First-principles data

r²SCAN gives Hf3Se in I-4, tetragonal a plasma frequency of 1.77 eV, a rms Fermi velocity of 1.96 ×10⁵ m/s, a resistivity times mean free path of 33.0 ×10⁻¹⁶ Ω m², a lowest plasma frequency of 1.61 eV, a highest plasma frequency of 1.84 eV and a resistivity times mean free path along best axis of 30.3 ×10⁻¹⁶ Ω m².
r²SCAN predicts that BaCu3V2O8(OH)2 in C2/m, monoclinic has an energy above hull of 0.0 meV/atom, a cohesive energy of 4.98 eV/atom and a density of 4.69 g/cm³. When BaCu3V2O8(OH)2 (vesignieite) is measured, the density is 4.604 g/cm³ (single crystal, observed specific gravity).